Ti2AlC (P63/mmc), Cl trapped at a vacancy of Al, Cl next to 6 Ti and 6 Al; DFT-r2SCAN (remark: not checked against measurements); binding energy of interstitial Cl to the vacancy (positive if they attract, without zero-point energy) 3.65 eV; binding energy of interstitial Cl to the vacancy (positive if they attract, with zero-point energy) 3.67 eV
zirconium diboride (P6/mmm), Cl trapped at a vacancy of B, Cl coordination: 3 B + 6 Zr; PBEsol on rescaled r²SCAN geometries (remark: not checked against measurements); binding energy of interstitial Cl to the vacancy (positive if they attract, without zero-point energy) 6.78 eV; binding energy of interstitial Cl to the vacancy (positive if they attract, with zero-point energy from r2SCAN) 6.84 eV